gas-phase ligand exchange Al(N(CH3)2)3 + Si2H6 → AlH(N(CH3)2)2 + CH3N(CH3)SiH2SiH3 | PW6B95-D3(BJ)//ωB97X-D3(BJ) (remark: not checked against measurements; the saddle lies below the separated products) | activation enthalpy at 298 K relative to the separated reactants on the singlet surface: 7.0 kJ/mol
vapor-phase oxidative addition (OA) step IrCl3 + H2O → IrH(OH)Cl3 | PW6B95-D3(BJ)//ωB97X-D3(BJ) (remark: the same calculation in ωB97M-V missed its lab check on activation energies; strong spin-orbit coupling is left out) | transition-state enthalpy relative to the separated reactants at 298 K for the triplet pathway: 57.0 kJ/mol
gas-phase protolysis Ru(acac)3 + HCl → Ru(acac)2Cl + Hacac, Hacac: acetylacetone (enol), acac: acetylacetonate | PBE0-D3(BJ)//ωB97X-D3(BJ) (remark: the same calculation in ωB97M-V missed its lab check on activation energies) | enthalpy of activation at 298 K (doublet pathway, from separated reactants): 74.2 kJ/mol
the gas-phase abstraction Cu(Me-amd) + Cl → Cu(CH3NC(CH3)NCH2) + HCl, Me-amd: N,N'-dimethylacetamidinate | ωB97M-V//ωB97X-D3(BJ) (remark: this method missed its lab check on activation energies; the saddle lies below the separated products) | enthalpy of activation at 298 K (doublet pathway, from separated reactants): -133.7 kJ/mol
vapor-phase oxidative addition (OA) step IrH(PF3)3 + CH4 → IrH2(CH3)(PF3)3 | ωB97M-V//ωB97X-D3(BJ) (remark: this method missed its lab check on activation energies) | activation enthalpy at 298 K relative to the separated reactants on the singlet surface: 44.5 kJ/mol
the gas-phase oxidative addition IrH(CO)3 + CH3OH → IrH2(CH3O)(CO)3 | ωB97M-V//ωB97X-D3(BJ) (remark: this method missed its lab check on activation energies) | activation enthalpy at 298 K relative to the separated reactants on the singlet surface: 124.1 kJ/mol
gas-phase abstraction Ru(MeCp)2 + O → Ru(cyclo[C(CH2)CHCHCHCH])(MeCp) + OH | PBE0-D3(BJ)//ωB97X-D3(BJ) (remark: the same calculation in ωB97M-V missed its lab check on activation energies; a lower saddle may exist) | transition-state enthalpy relative to the separated reactants at 298 K for the triplet pathway: -14.6 kJ/mol
Rh(CH2CHCH2)3 + CH3SH → Rh(CH2CHCH2)2(CH3S) + CH3CHCH2 (gas-phase protonolysis) | PW6B95-D3(BJ)//ωB97X-D3(BJ) (remark: the same calculation in ωB97M-V missed its lab check on activation energies) | activation enthalpy at 298 K relative to the separated reactants on the singlet surface: 17.3 kJ/mol
gas-phase protolysis Ru(acac)2(CO)2 + HCl → Ru(acac)Cl(CO)2 + Hacac, Hacac: acetylacetone (enol), acac: acetylacetonate | r²SCAN-D4//ωB97X-D3(BJ) (ωB97X-V for some structures) (remark: the same calculation in ωB97M-V missed its lab check on activation energies) | activation enthalpy at 298 K relative to the separated reactants on the singlet surface: 70.7 kJ/mol
gas-phase formation of GaH3 and SiH3F from GaH2F and SiH4 via ligand exchange | CCSD(T)//ωB97X-D3(BJ) (remark: not checked against measurements; its basis overbinds saddles with such heavy atoms, so the barrier is probably too low) | activation enthalpy at 298 K relative to the separated reactants on the singlet surface: 21.3 kJ/mol
Si(OCH3)4 + HBr → SiBr(OCH3)3 + CH3OH (gas-phase protonolysis) | r²SCAN-D4//ωB97X-D3(BJ) (remark: the same calculation in ωB97M-V missed its lab check on activation energies) | activation enthalpy at 298 K relative to the separated reactants on the singlet surface: 63.7 kJ/mol
gas-phase formation of SiBr3I and AlBrI2 from SiBr4 and AlI3 via ligand exchange | r²SCAN-D4//ωB97X-D3(BJ) (remark: not checked against measurements) | activation enthalpy at 298 K relative to the separated reactants on the singlet surface: 70.7 kJ/mol
PtF6 + H2O2 → Pt(OOH)F5 + HF (gas-phase protonolysis) | CCSD(T)//ωB97X-D3(BJ) (remark: the same calculation in ωB97M-V missed its lab check on activation energies; strong spin-orbit coupling is left out; its basis overbinds saddles with such heavy atoms, so the barrier is probably too low) | transition-state enthalpy relative to the separated reactants at 298 K for the triplet pathway: -99.4 kJ/mol
the gas-phase protolysis MoCl5 + PH3 → Mo(PH2)Cl4 + HCl | r²SCAN-D4//ωB97X-D3(BJ) (remark: the same calculation in ωB97M-V missed its lab check on activation energies) | enthalpy of activation at 298 K (doublet pathway, from separated reactants): 48.9 kJ/mol
the gas-phase protolysis WOCl4 + CH3SH → WO(CH3S)Cl3 + HCl | CCSD(T)//ωB97X-D3(BJ) (remark: the same calculation in ωB97M-V missed its lab check on activation energies; its basis overbinds saddles with such heavy atoms, so the barrier is probably too low) | activation enthalpy at 298 K relative to the separated reactants on the singlet surface: 12.8 kJ/mol
InCl3 + PH3 → In(PH2)Cl2 + HCl (gas-phase protonolysis) | ωB97M-V//ωB97X-D3(BJ) (remark: this method missed its lab check on activation energies) | activation enthalpy at 298 K relative to the separated reactants on the singlet surface: 60.0 kJ/mol
gas-phase protolysis PtH(CH3)2Cp + H2 → PtH2(CH3)Cp + CH4 | PW6B95-D3(BJ)//ωB97X-D3(BJ) (remark: the same calculation in ωB97M-V missed its lab check on activation energies; part of the path wasn't followed, so the barrier may be higher) | activation enthalpy at 298 K relative to the separated reactants on the singlet surface: 194.1 kJ/mol
gas-phase proton-transfer ligand exchange between CrO2Cl2 and CH3CH(CH3)OH forming CrO2(CH3CH(CH3)O)Cl + HCl | ωB97M-V//ωB97X-D3(BJ) (remark: this method missed its lab check on activation energies) | activation enthalpy at 298 K relative to the separated reactants on the singlet surface: 48.2 kJ/mol
MoF5 + N2H4 → Mo(NH2NH)F4 + HF (gas-phase protonolysis) | PBE0-D3(BJ)//ωB97X-D3(BJ) (remark: the same calculation in ωB97M-V missed its lab check on activation energies; the saddle lies below the separated products) | enthalpy of activation at 298 K (doublet pathway, from separated reactants): -50.4 kJ/mol
Al(CH3)2Cl + PH3 → Al(CH3)2(PH2) + HCl (gas-phase protonolysis) | ωB97M-V//ωB97X-D3(BJ) (remark: this method missed its lab check on activation energies; the saddle lies below the separated products) | activation enthalpy at 298 K relative to the separated reactants on the singlet surface: 110.4 kJ/mol
gas-phase reaction Nb((CH3)3CN)(N(CH3)2)3 + Si2H6 → Nb(SiH3NC(CH3)3)(N(CH3)2)3(SiH3) | ωB97M-V//ωB97X-D3(BJ) (remark: not checked against measurements) | activation enthalpy at 298 K relative to the separated reactants on the singlet surface: 82.0 kJ/mol
gas-phase formation of GeH3Cl and TiHCl3 from GeH4 and TiCl4 via ligand exchange | PBE0-D3(BJ)//ωB97X-D3(BJ) (remark: not checked against measurements) | activation enthalpy at 298 K relative to the separated reactants on the singlet surface: 132.1 kJ/mol
vapor-phase oxidative addition (OA) step RhCl3 + CH4 → RhH(CH3)Cl3 | CCSD(T)//ωB97X-D3(BJ) (remark: the same calculation in ωB97M-V missed its lab check on activation energies; a ground state's spin is unsure; a large T1 diagnostic; a lower saddle may exist; its basis overbinds saddles with such heavy atoms, so the barrier is probably too low) | transition-state enthalpy relative to the separated reactants at 298 K for the triplet pathway: 96.3 kJ/mol
the gas-phase protolysis SiF2(NH2)2 + NH3 → SiF(NH2)3 + HF | CCSD(T)//ωB97X-D3(BJ) (remark: the same calculation in ωB97M-V missed its lab check on activation energies; the saddle lies below the separated products) | activation enthalpy at 298 K relative to the separated reactants on the singlet surface: 89.5 kJ/mol